Computed values

[PBEsol on HSE06 bands+SOC] cinnabar (HgS) in P3221: electron mobility at 300 K (mean over directions) = 46.80 cm²/(V s), electron mobility at 300 K (in the basal plane) = 38.87 cm²/(V s), electron mobility at 300 K (along c) = 62.67 cm²/(V s), electron mobility at 300 K (in the strained plane, on average) = 50.77 cm²/(V s), electron mobility at 300 K (normal to the strained plane) = 38.87 cm²/(V s) [expt.: electron mobility 50 cm²/(V s) (cinnabar (trigonal)), electron mobility 10 cm²/(V s) (cinnabar, single crystal, in the basal plane), electron mobility 30 cm²/(V s) (α, along c)]